cubic potassium antimonide (Fm3̄m), 2 GPa
functional: LDA
remark: without LO-TO splitting
ω_max(Γ): 137 cm-1